- MgCu2Zn4 (I4/mmm, No. 139): PET-OMAD-S (machine-learned potential) formation energy -0.09 eV per atom
- SiCO2Cl (C2/m): DFT (r2SCAN) formation energy -1.04 eV per atom
- In3Se2SF3 (R32, No. 155): DFT (r2SCAN) formation energy -1.46 eV per atom
- InSbSnS (R3m, No. 160): DFT (r2SCAN) formation energy -0.27 eV per atom